Computed values

PBEsol (partly with r2SCAN force constants) + T-matrix and Boltzmann transport gives interstitial Fe in 4H-SiC (P63mc) (4H polytype, neutral, 2 unpaired electrons, 1e20 defects/cm³) (remark: the same calculation in r2SCAN missed its lab check; leaves out scattering by the defect's spin or reorientation; from a small supercell, whose images affect the defect strongly; rough, as its distortion may be an artifact of one k-point) a mode-averaged phonon-defect scattering rate at ν = 2 THz of 0.82 ns⁻¹, a mode-averaged phonon-defect scattering rate at ν = 3 THz of 76 ns⁻¹, a mode-averaged phonon-defect scattering rate at ν = 4 THz of 26 ns⁻¹, a mode-averaged phonon-defect scattering rate at ν = 6 THz of 230 ns⁻¹, a mode-averaged phonon-defect scattering rate at ν = 8 THz of 150 ns⁻¹ and a mode-averaged phonon-defect scattering rate at ν = 12 THz of 120 ns⁻¹.